With r2SCAN with semicore states, we obtain for an O atom (bonded to 1 Ga and 2 Zn at 1.85 to 1.94 Å) (the lower in coupling of 2 such) in amorphous mixed oxide of indium, gallium and zinc in the atomic proportions 1:3:6 (defect-free, melt-quenched sample 3) (remark: such values missed their lab check; a learned potential made the glass) a quadrupole coupling C_Q of ¹⁷O of 5.25 MHz. Calculations on the reaction CH4* → CH3* + H* on Ru/Si-terminated CsCl-type RuSi(110) with harmonic transition-state theory on RPBE//rev-vdW-DF2 yield a log10 of the forward rate constant in s⁻¹ (200 °C) of -2.3, a log10 of the forward rate constant in s⁻¹ (300 °C) of -0.1, a log10 of the forward rate constant in s⁻¹ (400 °C) of 1.5, a log10 of the backward rate constant in s⁻¹ (300 °C, per site at unit coverages) of 8.6 and a log10 of the reaction probability per collision from the gas (300 °C) of -13.3. Calculations on the reaction CH3OH* → CH2OH* + H* on Mo(110) precovered with 6.2 Br per nm² (1.12 nm² cell) with r2SCAN+rVV10//rev-vdW-DF2 (remark: the same calculation in rev-vdW-DF2 missed its lab check on clean surfaces' barriers; any barrier to entering the layer is left out) yield an energy of the transition state relative to the gas-phase reactant of 0.11 eV. Calculations on the gas-phase protolysis Pt(MeCp)(CH3)3 + HCOOH → Pt(HCOO)(CH3)3 + MeCpH (MeCpH: 1-methylcyclopentadiene) with ωB97M-V//ωB97X-D3(BJ) yield a Eckart tunneling factor at the highest transition state (100 °C) of 4.4, a Eckart tunneling factor at the highest transition state (200 °C) of 2.5, a Eckart tunneling factor at the highest transition state (300 °C) of 1.9 and a Eckart tunneling factor at the highest transition state (400 °C) of 1.6. Calculations on C_i in 2H-aluminum nitride (charge +3, spin 1/2, about C3v symmetry, nucleus: N with 4 Al at 1.83 to 1.91 Å, 3.41 Å from the atom with the most spin, mean of 3 alike) with HSE (remark: this charge is never the stable one; a lower, rearranged state exists) yield a principal ¹⁴N hyperfine value (smallest in size) of 1.58 MHz, a principal ¹⁴N hyperfine value (middle in size) of 1.64 MHz, a principal ¹⁴N hyperfine value (largest in size) of 2.82 MHz and a core-polarization part of the isotropic ¹⁴N hyperfine coupling of -0.26 MHz. Calculations on gaseous In(allyl) with ωB97M-V//PBE0-D3(BJ) yield a ground-state spin multiplicity of 1. Calculations on interstitial H at the coincidence interface of tetragonal MoSi2(110) with Ti(0001) (area per solute 0.71 nm², surface cell ratio 4:9, relative rotation 0.1°, residual Ti strain 2.8% / 2.5%) with r²SCAN (remark: not checked against measurements; an idealized interface, with no sites tried inside the Ti; the conductor would break within itself first) yield a free-surface segregation energy from an interstitial site in bulk MoSi2 (negative if bound) (solute on the MoSi2 fracture surface) of -1.53 eV. Calculations on the gas-phase reaction SnMe3(SiCl3) → SnMe3 + SiCl3 with a collision-limit estimate on ωB97M(2)//PBE0-D3(BJ) (remark: not checked against measurements) yield a log10 of an upper bound on the high-pressure rate constant in s⁻¹ (200 °C) of -13.7, a log10 of an upper bound on the high-pressure rate constant in s⁻¹ (300 °C) of -7.9 and a log10 of an upper bound on the high-pressure rate constant in s⁻¹ (400 °C) of -3.8.